Computed values

parallel-stacked 3-layer WSe2 with an AbA BcB AbA sequence, sites lettered from the bottom, anions in capitals, doped by two symmetric gates, carriers at 300 K, atoms held fixed by rev-vdW-DF2 with spin-orbit coupling (remark: not checked against measurements) -> p_1/p_tot (layers numbered from the bottom) at hole doping p_tot = 0.3×10¹³ cm⁻² 0.18, p_2/p_tot (layers numbered from the bottom) at hole doping p_tot = 0.3×10¹³ cm⁻² 0.64, p_3/p_tot (layers numbered from the bottom) at hole doping p_tot = 0.3×10¹³ cm⁻² 0.18, fraction of carriers in layer 1 from the bottom at an electron density of 0.3×10¹³ cm⁻² 0.31, fraction of carriers in layer 2 from the bottom at an electron density of 0.3×10¹³ cm⁻² 0.39, fraction of carriers in layer 3 from the bottom at an electron density of 0.3×10¹³ cm⁻² 0.31
3-layer MoS2 with AbA CaC AbA stacking, sites lettered from the bottom, anions in capitals, doped by two symmetric gates, carriers at 300 K, atoms held fixed by rev-vdW-DF2 (remark: not checked against measurements) -> p_1/p_tot (layers numbered from the bottom) at hole doping p_tot = 0.3×10¹³ cm⁻² 0.22, p_2/p_tot (layers numbered from the bottom) at hole doping p_tot = 0.3×10¹³ cm⁻² 0.55, p_3/p_tot (layers numbered from the bottom) at hole doping p_tot = 0.3×10¹³ cm⁻² 0.22, fraction of carriers in layer 1 from the bottom at an electron density of 0.3×10¹³ cm⁻² 0.22, fraction of carriers in layer 2 from the bottom at an electron density of 0.3×10¹³ cm⁻² 0.55, fraction of carriers in layer 3 from the bottom at an electron density of 0.3×10¹³ cm⁻² 0.22
a 3-layer stack of MoSe2 in AbA BcB CaC stacking, sites lettered from the bottom, anions in capitals, doped by two symmetric gates, carriers at 300 K, atoms held fixed by r2SCAN+rVV10 (remark: not checked against measurements) -> p_1/p_tot (layers numbered from the bottom) at hole doping p_tot = 0.3×10¹³ cm⁻² 0.15, p_2/p_tot (layers numbered from the bottom) at hole doping p_tot = 0.3×10¹³ cm⁻² 0.57, p_3/p_tot (layers numbered from the bottom) at hole doping p_tot = 0.3×10¹³ cm⁻² 0.28, fraction of carriers in layer 1 from the bottom at an electron density of 0.3×10¹³ cm⁻² 0.41, fraction of carriers in layer 2 from the bottom at an electron density of 0.3×10¹³ cm⁻² 0.43, fraction of carriers in layer 3 from the bottom at an electron density of 0.3×10¹³ cm⁻² 0.16
3L H-MoTe2 (AbA CaC AbA), sites lettered from the bottom, anions in capitals, doped by two symmetric gates, carriers at 300 K, atoms held fixed by rev-vdW-DF2 with spin-orbit coupling (remark: not checked against measurements) -> p_1/p_tot (layers numbered from the bottom) at hole doping p_tot = 0.3×10¹³ cm⁻² 0.44, p_2/p_tot (layers numbered from the bottom) at hole doping p_tot = 0.3×10¹³ cm⁻² 0.12, p_3/p_tot (layers numbered from the bottom) at hole doping p_tot = 0.3×10¹³ cm⁻² 0.44, fraction of carriers in layer 1 from the bottom at an electron density of 0.3×10¹³ cm⁻² 0.23, fraction of carriers in layer 2 from the bottom at an electron density of 0.3×10¹³ cm⁻² 0.55, fraction of carriers in layer 3 from the bottom at an electron density of 0.3×10¹³ cm⁻² 0.23
3-layer stack of BN in Ab Bc Ca stacking, sites lettered from the bottom, anions in capitals, doped by two symmetric gates, carriers at 300 K, atoms held fixed by rev-vdW-DF2 (remark: not checked against measurements) -> p_1/p_tot (layers numbered from the bottom) at hole doping p_tot = 0.3×10¹³ cm⁻² 0.90, p_2/p_tot (layers numbered from the bottom) at hole doping p_tot = 0.3×10¹³ cm⁻² 0.09, p_3/p_tot (layers numbered from the bottom) at hole doping p_tot = 0.3×10¹³ cm⁻² 0.01
3-layer stack of InSe in AbbA BccB AbbA stacking, sites lettered from the bottom, anions in capitals, doped by two symmetric gates, carriers at 300 K, atoms held fixed by rev-vdW-DF2 (remark: not checked against measurements) -> p_1/p_tot (layers numbered from the bottom) at hole doping p_tot = 0.3×10¹³ cm⁻² 0.26, p_2/p_tot (layers numbered from the bottom) at hole doping p_tot = 0.3×10¹³ cm⁻² 0.47, p_3/p_tot (layers numbered from the bottom) at hole doping p_tot = 0.3×10¹³ cm⁻² 0.26, fraction of carriers in layer 1 from the bottom at an electron density of 0.3×10¹³ cm⁻² 0.31, fraction of carriers in layer 2 from the bottom at an electron density of 0.3×10¹³ cm⁻² 0.37, fraction of carriers in layer 3 from the bottom at an electron density of 0.3×10¹³ cm⁻² 0.31